Calculated properties

r²SCAN+rVV10 predicts that wurtzite-structure ZnO with 25% of its cation sites occupied by Ca ((0001) film, 0% biaxial strain, one Zn₃₆Ca₁₂O₄₈ SQS) has an average Bader charge of Ca of 1.53 e and an average Bader charge of O of -1.33 e.
PBEsol (partly with r²SCAN force constants) + T-matrix and Boltzmann transport predicts that Sb on Zn's site in zinc-blende ZnSe [F-43m] (charge +1, no free-carrier scattering, 1e20 defects/cm³) (remark: the same calculation in r2SCAN missed its lab check on dopants that give free carriers; from a small supercell, whose images affect the defect strongly) has a lattice thermal conductivity at 300 K with defect scattering from the mass difference only of 16.1 W m-1 K-1.